Simulation summary

r²SCAN+rVV10 gives hydroxylated anatase TiO2(001) (4.7 terminal OH nm⁻²) after exchange of 3.1 OH nm⁻² for Cl (1.28 nm² supercell) (remark: from a provisional projection) a mean Cl-Ti ICOHP (added Cl bonded to 1 Ti) of -4.41 eV and a mean Cl-Ti bond order ICOBI (added Cl bonded to 1 Ti) of 0.90.